{"formula": "N-decorated O vacancy near the interface of amorphous SiO₂ on amorphous InGaZnO₄", "case": "distance from interface 2 into the amorphous InGaZnO₄: 3.1 Å", "xc": "HSE06 hybrid DFT", "remark": "one site in one model; the glass itself may hold the carrier; the passivant doesn't stay bonded at the defect; includes a wider rearrangement of the stack; an unsure charge correction; its depth differs with its charge; this method missed its lab check", "transition level above valence band of amorphous InGaZnO4 (+5/0) [eV]": 1.94, "transition level above valence band of amorphous InGaZnO4 (+5/-1) [eV]": 1.93}